HSE06 hybrid DFT run on near-interface N vacancy in Al2O3/Al0.25Ga0.75N(0001), 0.9 Å into the Al0.25Ga0.75N from interface 2 (N-face (000-1) Al0.25Ga0.75N against Al2O3), site bonded to 1 Al + 3 Ga (remark: one site in one model; a metastable level; the defect moves or rebonds away from this site; includes a wider rearrangement of the stack; not converged with the cell's size; this method missed its lab check) finished: thermodynamic charge-state transition energy (+3/+2) from the valence band top of Al0.25Ga0.75N = 1.50 eV, EC − Et (+3/+2, Al0.25Ga0.75N) = 2.22 eV, (+3/+2) charge transition level above the VBM of amorphous Al2O3 = 2.53 eV, thermodynamic transition level (+3/+2), energy below the conduction band minimum of amorphous Al2O3 = 2.91 eV
r2SCAN meta-GGA run on interstitial H near the interface of SiO2 on the polar faces of Al0.25Ga0.75N, 2.4 Å into the amorphous SiO2 from interface 1, the metal face, (0001), of Al0.25Ga0.75N against SiO2, bonded to 1 O at charge +1, bonded to 1 Al + 1 Si at charge -1 (remark: one site in one model; its depth differs with its charge; the same calculation in HSE06 missed its lab check) finished: thermodynamic charge-state transition energy (+1/-1) from the valence band top of Al0.25Ga0.75N = 2.19 eV